DFT results

Within r2SCAN+rVV10, KGdAuSe3 (space group Cmcm) is found to have a field gradient Vzz (Au) of -7.76 ×10²¹ V/m², a field gradient's asymmetry (Au) of 0.25, a quadrupole coupling size (Au) of 103 MHz and a highest NQR line (Au) of 51.9 MHz.
rhombohedral Au6Ba2CuSi (space group R-3m, No. 166) was studied in r2SCAN meta-GGA, where its field gradient Vzz (Au) equals -27.9 ×10²¹ V/m², its field gradient's asymmetry (Au) equals 0.14, its quadrupole coupling size (Au) equals 369 MHz and its highest NQR line (Au) equals 185 MHz.
C replacing O (C_O) in orthorhombic O7STe2 (space group Pmn2_1, No. 31) (4b position, fractional coordinates 0.24, 0.91, 0.87) was studied in r2SCAN+rVV10 with HSE06 band edges (remark: further charges may be stable), where its unpaired electrons (charge +4) equals 0.00, its unpaired electrons (charge +2) equals 0.00, its unpaired electrons (charge 0) equals 0.00, its unpaired electrons (charge -1) equals 1 and its unpaired electrons (charge -2) equals 0.00.
Within r2SCAN meta-GGA, tetragonal Co4FeMn3 (space group P4/mmm, No. 123) is found to have a colour CIELAB (a*) of 2.
Fe6Rh5Pd (space group Immm) was studied in r2SCAN+SOC, where its magnetic anisotropy constant equals 0.024 MJ/m³ and its magnetic anisotropy energy equals 0.0040 meV per magnetic atom.
Within r2SCAN+rVV10, rhombohedral Ce3Na4PaSe8 (space group R-3m, No. 166) is found to have a mean Bader basin volume (Na) of 9.7 Å³, a mean Bader basin volume (Ce) of 21.5 Å³, a mean Bader basin volume (Pa) of 22.4 Å³ and a mean Bader basin volume (Se) of 38.5 Å³.
Nb replacing Hf (Nb_Hf) in cubic hafnium pyrovanadate (HfV2O7) (space group Pa-3, No. 205) (Δμ at the growth limit of lowest defect ΔH_f) was studied in r2SCAN with HSE06 band edges (remark: further charges may be stable), where its formation energy with Fermi level in mid gap equals -0.91 eV.
Within r2SCAN with HSE06 band edges, Mg replacing Lu (Mg_Lu) in thortveitite-type lutetium pyrosilicate (Δμ at the growth limit of lowest defect ΔH_f) (remark: further charges may be stable) is found to have a formation energy with Fermi level in mid gap of 0.11 eV.
hexagonal AlFe3Sc2 (space group P6_3/mmc, No. 194) was studied in r2SCAN+SOC, where its orbital moments (spins along c, Fe) equals 0.050 μB and its orbital moments (spins along a, Fe) equals 0.046 μB.
Within DD-RSH-CAM, an O-site vacancy (V_O) in monoclinic titanium niobium oxide (TiNb2O7) (space group Cm, No. 8) (Wyckoff position 2a (0.54, 0, 0.55)) (remark: further charges may be stable; By its imaginary polar vibration the perfect crystal would distort at 0 K, and these numbers are for the undistorted form) is found to have a transition level below conduction band (+2/+1) of 0.64 eV.
Within r2SCAN meta-GGA, Ni4RhPt4 (space group I4/mmm) is found to have a field gradient's asymmetry (Ni) of 0.78.
hexagonal Ca3Sb3Sr2 (space group P6_3/mcm, No. 193) was studied in r2SCAN+rVV10, where its electrons outside the atoms per formula unit equals 0.18.